First-principles data

* amorphous In-Ga-Zn oxide (In:Ga:Zn = 10:1:1), O atom (bonded to 4 In; to 3 In without the defect; 2.99 Å from the defect) at interstitial H (charge -1; as a hydroxyl; nearest metals In at 2.6 Å, In at 2.6 Å, In at 2.6 Å, In at 2.7 Å and In at 3.4 Å): HSE06 on r²SCAN geometries (remark: such values missed their lab check; a learned potential made the glass; it may ionize in a larger cell; metals trap two of the electrons, and in HSE06 such forms are almost never as stable as charge +1) quadrupole coupling C_Q of ¹⁷O -3.32 MHz